Task: estimate the r2SCAN+rVV10 result for Pnma SrCO3(101) on top of Fd-3m C(100).
Answer: work of interfacial separation 0.192 J m⁻², shortest distance across the interface 1.49 Å and interfacial dipole -2.33 eV

Q: What does r2SCAN+rVV10 give for I4/mmm VNi3(001) on top of P63/mmc BaNiO3(11-20) (remark: this method failed a lab check: work of separation)?
A: The work of interfacial separation is 4.20 J m⁻².

Task: estimate the r2SCAN+rVV10 result for F-43m SiGe(110) on top of P-4m2 CdZnTe2(100) [zincblende (110)].
Answer: work of interfacial separation 1.10 J m⁻², shortest distance across the interface 2.33 Å and interfacial dipole 0.606 eV

Task: estimate the r2SCAN+rVV10 result for I4/mmm Li2CN2(101) on top of Pnma SrCaSn(001).
Answer: work of interfacial separation 0.472 J m⁻², shortest distance across the interface 2.59 Å and interfacial dipole -1.32 eV

Q: What does r2SCAN+rVV10 give for R-3m CaCN2(01-12) on top of Fm-3m PrN(100)?
A: The work of interfacial separation is 0.899 J m⁻², the shortest distance across the interface is 2.63 Å and the interfacial dipole is -0.166 eV.

Task: estimate the r2SCAN+rVV10 result for R-3m AgScO2(11-20) on top of Fm-3m ZrO2(111), fit 2.
Answer: work of interfacial separation 1.21 J m⁻², shortest distance across the interface 2.09 Å and interfacial dipole -0.911 eV

Q: What does r2SCAN+rVV10 give for Fm-3m Ag(110) on I4122 CdAs2(110) (remark: this method failed a lab check: work of separation)?
A: The work of interfacial separation is 1.39 J m⁻².

Q: What does r2SCAN+rVV10 give for Pm-3m TiIr3(110) on top of C2/m Al2O3(100) (remark: this method failed a lab check: work of separation)?
A: The work of interfacial separation is 1.30 J m⁻².